First-principles data

Task: estimate the DFT-r2SCAN result for EuGaTeO6 (P312).
Answer: average Bader volume of Eu 15.7 Å3, average Bader volume of Ga 6.9 Å3, average Bader volume of Te 8.4 Å3 and average Bader volume of O 13.8 Å3

Task: estimate the r²SCAN+U result for Tl3NpI2Br6 (C2/m).
Answer: average Bader volume of Tl 32.0 Å3, average Bader volume of Np 19.7 Å3, average Bader volume of I 54.3 Å3 and average Bader volume of Br 41.1 Å3

Task: estimate the DFT-r2SCAN result for YScNi2B2C2 (P4mm).
Answer: average Bader volume of Y 12.6 Å3, average Bader volume of Sc 10.0 Å3, average Bader volume of Ni 11.8 Å3, average Bader volume of B 6.4 Å3 and average Bader volume of C 15.9 Å3

Q: What does DFT-r2SCAN give for Fe2Ni3Pd2 (C2/m)?
A: The average Bader volume of Fe is 10.7 Å3, the average Bader volume of Ni is 11.4 Å3 and the average Bader volume of Pd is 15.5 Å3.

Q: What does DFT-r2SCAN give for YSc2Ni9 (R-3m)?
A: The average Bader volume of Y is 13.9 Å3, the average Bader volume of Sc is 10.7 Å3 and the average Bader volume of Ni is 13.8 Å3.

Task: estimate the r²SCAN+rVV10 result for C13H15NOS2 (P21).
Answer: average Bader volume of C 9.4 Å3, average Bader volume of H 6.4 Å3, average Bader volume of O 17.4 Å3, average Bader volume of N 11.0 Å3 and average Bader volume of S 27.5 Å3

Task: estimate the r²SCAN+U result for ordered Ba4.5Ca1.5La2Fe4O15 (P1).
Answer: average Bader volume of Ba 23.4 Å3, average Bader volume of Ca 12.0 Å3, average Bader volume of La 17.3 Å3, average Bader volume of Fe 9.1 Å3 and average Bader volume of O 14.6 Å3

Q: What does DFT-r2SCAN give for Ti6PdGaN2 (Fm-3m)?
A: The average Bader volume of Ti is 10.6 Å3, the average Bader volume of Pd is 26.2 Å3, the average Bader volume of Ga is 24.4 Å3 and the average Bader volume of N is 11.3 Å3.

Q: What does DFT-r2SCAN give for Co3RhS6 (R-3)?
A: The average Bader volume of Co is 9.1 Å3, the average Bader volume of Rh is 14.2 Å3 and the average Bader volume of S is 19.0 Å3.

Task: estimate the r²SCAN+U result for Cs2UIBr5 (I4mm).
Answer: average Bader volume of Cs 41.9 Å3, average Bader volume of U 20.2 Å3, average Bader volume of I 50.7 Å3 and average Bader volume of Br 42.7 Å3

Task: estimate the DFT-r2SCAN result for ordered Mg2RuGe0.5Si0.5 (P-6m2).
Answer: average Bader volume of Mg 6.6 Å3, average Bader volume of Ru 33.7 Å3, average Bader volume of Ge 22.3 Å3 and average Bader volume of Si 21.1 Å3

Q: What does DFT-r2SCAN give for LaYPtGa (Amm2)?
A: The average Bader volume of La is 23.9 Å3, the average Bader volume of Y is 17.7 Å3, the average Bader volume of Pt is 32.2 Å3 and the average Bader volume of Ga is 25.8 Å3.

Task: estimate the DFT-r2SCAN result for CsLuNb6Cl18 (P-31c).
Answer: average Bader volume of Cs 41.2 Å3, average Bader volume of Lu 13.6 Å3, average Bader volume of Nb 13.8 Å3 and average Bader volume of Cl 27.9 Å3

Task: estimate the DFT-r2SCAN result for Mg2VNi3Sb3 (Cc).
Answer: average Bader volume of Mg 5.8 Å3, average Bader volume of V 11.7 Å3, average Bader volume of Ni 16.9 Å3 and average Bader volume of Sb 27.8 Å3

Q: What does r²SCAN+rVV10 give for Tl2ThBr4Cl2 (C2/m)?
A: The average Bader volume of Tl is 33.4 Å3, the average Bader volume of Th is 20.4 Å3, the average Bader volume of Br is 37.2 Å3 and the average Bader volume of Cl is 32.6 Å3.

Task: estimate the r²SCAN+U+rVV10 result for RbMnSn2Br8 (P-1).
Answer: average Bader volume of Rb 29.5 Å3, average Bader volume of Mn 11.7 Å3, average Bader volume of Sn 26.1 Å3 and average Bader volume of Br 36.8 Å3

Q: What does DFT-r2SCAN give for Rb3Cd2F7 (I4/mmm)?
A: The average Bader volume of Rb is 26.1 Å3, the average Bader volume of Cd is 13.6 Å3 and the average Bader volume of F is 16.1 Å3.

Q: What does DFT-r2SCAN give for V5B2S (I4/mcm)?
A: The average Bader volume of V is 9.7 Å3, the average Bader volume of B is 10.2 Å3 and the average Bader volume of S is 15.8 Å3.

Task: estimate the r²SCAN+rVV10 result for C17H9Cl2NO3Pb (P-1).
Answer: average Bader volume of N 14.1 Å3, average Bader volume of H 6.1 Å3, average Bader volume of Pb 25.6 Å3, average Bader volume of C 9.2 Å3, average Bader volume of O 15.1 Å3 and average Bader volume of Cl 34.0 Å3

Q: What does r²SCAN+rVV10 give for NaTeBr4 (Cccm)?
A: The average Bader volume of Na is 9.1 Å3, the average Bader volume of Te is 23.4 Å3 and the average Bader volume of Br is 38.5 Å3.

Task: estimate the DFT-r2SCAN result for Ni8Zn36Ga5 (P-43m).
Answer: average Bader volume of Ni 12.9 Å3, average Bader volume of Zn 13.6 Å3 and average Bader volume of Ga 14.1 Å3

Q: What does DFT-r2SCAN give for Mg4Rh (I4/m)?
A: The average Bader volume of Mg is 9.8 Å3 and the average Bader volume of Rh is 55.3 Å3.

Task: estimate the DFT-r2SCAN result for La6NiSn2 (Fm-3m).
Answer: average Bader volume of La 27.6 Å3, average Bader volume of Ni 20.7 Å3 and average Bader volume of Sn 46.4 Å3

Q: What does DFT-r2SCAN give for LaNiAl (P21/c)?
A: The average Bader volume of La is 23.7 Å3, the average Bader volume of Ni is 24.4 Å3 and the average Bader volume of Al is 15.6 Å3.

Q: What does DFT-r2SCAN give for Sc6SnAs2S3 (C2/m)?
A: The average Bader volume of Sc is 11.2 Å3, the average Bader volume of Sn is 33.4 Å3, the average Bader volume of As is 29.6 Å3 and the average Bader volume of S is 26.5 Å3.

Task: estimate the r²SCAN+rVV10 result for LaCu2Sb2O4Se2 (I4/mmm).
Answer: average Bader volume of La 17.2 Å3, average Bader volume of Cu 12.7 Å3, average Bader volume of Sb 18.4 Å3, average Bader volume of O 13.1 Å3 and average Bader volume of Se 25.3 Å3

Task: estimate the DFT-r2SCAN result for Y2RhSnSi (C2/m).
Answer: average Bader volume of Y 16.5 Å3, average Bader volume of Rh 22.7 Å3, average Bader volume of Sn 34.5 Å3 and average Bader volume of Si 18.7 Å3

Task: estimate the DFT-r2SCAN result for Sc3TaRh12 (P4/mmm).
Answer: average Bader volume of Sc 9.2 Å3, average Bader volume of Ta 11.9 Å3 and average Bader volume of Rh 16.3 Å3

Task: estimate the DFT-r2SCAN result for CaEu(CN2)Cl2 (Cm).
Answer: average Bader volume of Ca 13.3 Å3, average Bader volume of Eu 19.6 Å3, average Bader volume of C 6.2 Å3, average Bader volume of N 17.4 Å3 and average Bader volume of Cl 30.7 Å3

Task: estimate the DFT-r2SCAN result for uranic oxide (UO3) (Pm-3m).
Answer: average Bader volume of U 14.5 Å3 and average Bader volume of O 17.2 Å3

Task: estimate the DFT-r2SCAN result for Hf2GeC (P63/mmc).
Answer: average Bader volume of Hf 13.1 Å3, average Bader volume of Ge 23.2 Å3 and average Bader volume of C 13.9 Å3

Task: estimate the DFT-r2SCAN result for Ba2Zn3Ga (Fmmm).
Answer: average Bader volume of Ba 30.2 Å3, average Bader volume of Zn 26.8 Å3 and average Bader volume of Ga 30.9 Å3